Computed values

With r²SCAN on r²SCAN+rVV10 geometries, we obtain for a Br atom (in Br3Zr; bonded to Zr, and to Zr of the surface) of the adsorbed product of the step O-H* + ZrBr4 → O-ZrBr3* + HBr on monoclinic ZrO2(-111) hydroxylated to 4.5 bridged OH groups/nm² (0.75 nm⁻² coverage) (remark: the product may have lower forms) a Br Bader charge (ground state) of -0.69 e, a QTAIM charge of Br in the presence of the core hole, including the hole's charge of 0.04 e and an adsorbate's uptake of Bader electrons in response to core ionisation (overstates the charge transfer) of 0.21.